Calculated properties

Q: What does PBEsol give for orthorhombic Ni$_{2}$CoSi$_{6}$ (space group Immm) (+3% biaxial strain in the (001) plane, other dimensions held)?
A: The average nearest-neighbor distance is 2.340 Å, the min. Si–1NN distance is 2.327 Å and the longest Si bond length in the first coordination shell is 2.378 Å.

Task: estimate the MACE-MPA-0 (machine-learned potential) result for tetragonal SnSiSb2 (space group P4/mmm).
Answer: C44 12.00 GPa and Hill-averaged Poisson ratio 0.432

Task: estimate the HSE06@PBE result for rhombohedral YRbS$_{2}$ (space group R$\bar{3}$m).
Answer: computed direct gap E$_{g}$,dir 4.111 eV

Q: What does PBEsol give for an ultrathin sheet of Zn$_{2}$PCl (remark: doubtful: the gap is so narrow that the bands may be crossed or inverted)?
A: The computed band gap is 0.08 eV.